Q: What does LDA give for CoS (cobaltous sulfide) in P63/mmc, hexagonal (at 7.5 GPa)?
A: The density of electronic states g(E) within roughly 0.2 eV on either side of the Fermi level is 0.716 states/eV per atom and the mean Fermi velocity ⟨v_F⟩ is 3.396 10⁵ m/s.